DFT results

PBEsol predicts that CsSnH2Br [Cm] has a mean distance from the H site to its first shell of neighbours of 1.809 Å.